shandite-type Ni₃Sn₂S₂ in R-3m, rhombohedral | SevenNet-l3i5 (machine-learned potential) | formation energy -0.40 eV per atom
GaYN₂ in P-4m2, tetragonal | PET-OMAD-S (machine-learned potential) | formation energy -0.93 eV per atom